Compound	Symmetry	Method	Remark	Highest zone-center phonon frequency [cm⁻¹]
Ta2MoN3	R32	DFT-HSE06	without LO-TO splitting	598